Within r2SCAN, an H atom (of a hydroxyl; nearest O at 0.980 and 2.09 Å; its O has Zn at 2.16 Å (which has 4 O), In at 2.31 Å (6 O), In at 2.34 Å (6 O)) at interstitial H (charge -1; as a hydroxyl; nearest metals Zn at 2.5 Å, In at 2.6 Å, In at 2.6 Å, In at 3.0 Å and In at 3.3 Å) in a-In–Ga–Zn–O with cation ratio In:Ga:Zn = 10:1:1 (remark: such values missed their lab check, which had only other elements; a learned potential made the glass; it may ionize in a larger cell; metals trap two of the electrons, and in HSE06 such forms are almost never as stable as charge +1) is found to have a quadrupole coupling C_Q of ²H of 0.257 MHz and a field-gradient asymmetry η of 0.07.

Hexafluoroacetylacetone (enol) adsorbed on bare W(110) surface (1.13 nm² surface unit cell) was studied in RPBE//r²SCAN+rVV10 (remark: not checked against measurements), where its molecular adsorption energy (negative if bound) equals -1.11 eV.

Bis(cyclopentadienyl)ruthenium adsorbed on SiOCH model surface of methylated a-SiO₂ (2.8 Si-CH₃/nm², 1.4 OH/nm²) (A = 1.45 nm², P = 10 Pa) was studied in transition-state theory on r²SCAN+rVV10 (remark: not checked against measurements; one patch of a glass that a learned potential made; the slab may have a lower form), where its log10 of the equilibrium fractional coverage by the intact molecule, ignoring reactions (250 °C) equals -6.1.

gaseous Fe(CO)3(OH2) (name: aquatricarbonyliron) was studied in ωB97M-V//ωB97X-D3(BJ) (remark: not checked against measurements; the double hybrid and the other functionals disagree; a ground state's spin is unsure), where its adiabatic electron affinity (the anion is in loosely held pieces) equals 0.92 eV and its anion vertical detachment energy (the anion is in loosely held pieces) equals 2.31 eV.

A Zn atom (neighbours O at 1.95, 1.97, 1.98 and 2.00 Å; nearest metal Zn at 2.72 Å; 4.87 Å from the defect) at an O vacancy holding one H (charge 0; as H on metal; the missing O was bonded to 2 Ga and 2 Zn; nearest metals Ga at 1.8 Å, Ga at 1.8 Å, Zn at 2.3 Å, Zn at 2.3 Å and Zn at 3.5 Å) in amorphous Ga-Zn-O with Ga:Zn = 1:1 was studied in LAK on r²SCAN geometries (remark: a learned potential made the glass; this form is never the stable one in HSE06), where its net s spin on the atom (in its PAW sphere) equals 0.004 electrons, its net p spin on the atom (in its PAW sphere) equals 0.002 electrons and its net d spin on the atom (in its PAW sphere) equals 0.001 electrons.

non-defect O atom near the interface of a-InGaZn₄O₇ with an a-Al₂O₃ overlayer (0.7 Å into the amorphous Al2O3 from interface 1, total charge +1, reaction: O-H → H on another O, sought towards the channel's middle) was studied in HSE06 (remark: one path at one site in one model; not checked against measurements), where its forward barrier equals 0.04 eV, its reverse barrier equals 0.35 eV and its reaction energy (final less initial state) equals -0.31 eV.

Within r²SCAN+rVV10, one In atom on free-standing monolayer 1H-MoS2 with a 21.8° tilt boundary of pentagons and heptagons, with Mo-Mo bonds (where it lands, in a periodic sheet of 120 atoms) (remark: the cell has a second, opposite boundary) is found to have a highest filled level relative to the vacuum (on the atom's side) of -5.39 eV and a lowest empty level relative to the vacuum (on the atom's side) of -5.31 eV.

Mo/Pt(111) (single adatom, B step, triangular microfacet) was studied in transition-state theory on r²SCAN+rVV10 with PBEsol's prefactor (remark: this method missed its lab check on barriers; the adatom is metastable, as it's lower once it enters or rearranges the surface; the slab's magnetism may be an artefact; the prefactor is assumed, and may be tenfold off), where its rate per path of descending the step by exchange (25 °C) equals 6.6e+09 s⁻¹, its rate per path of descending the step by exchange (100 °C) equals 2.5e+10 s⁻¹ and its rate per path of descending the step by exchange (250 °C) equals 1.2e+11 s⁻¹.

Nb on In's site in zinc-blende InP [F-43m] was studied in HSE06, where its lowest stable charge equals 0.00 e.

O interstitial close to the Si(001)/Si₄O₅N₂ interface (1.0 Å into the Si from interface 2, bonded to 2 Si at charge 0) was studied in HISS (remark: one site in one model; shallow levels aren't counted), where its stable charge across the gap of Si equals 0.00 e.

Within r²SCAN-D4/SMD//B3LYP-D4, the Si-N bond-breaking reaction in wet etching of silicon nitride by aqueous F⁻ (cluster model Si(NHSiH₃)(NH₂)₂-NH₂) (plus 3 explicit H2O, etchant conc. 1 M, proceeding associatively) (remark: this method missed its lab check) is found to have a Gibbs energy of the product complex relative to the separated reactants (25 °C) of -17.7 kJ/mol.

Within r²SCAN+rVV10, (3-aminopropyl)triethoxysilane adsorbed on amorphous Al₂O₃ with 7.2 OH per 100 Å² of surface (1.11 nm² surface unit cell) (remark: crowded by its periodic images; one patch of a glass that a learned potential made; the slab has a lower form) is found to have a shortest distance from the molecule's N to the surface's Al of 2.04 Å, a shortest distance from the molecule's O to the surface's H of 1.94 Å and a net Bader charge of the adsorbed molecule of 0.02 e.